First-principles data

C10H10Cl3MnN2O (space group P-1) was studied in r²SCAN+rVV10, where its magnitude of the O quadrupole coupling constant equals 8.98 MHz and its max. NQR freq. (O) equals 2.50 MHz.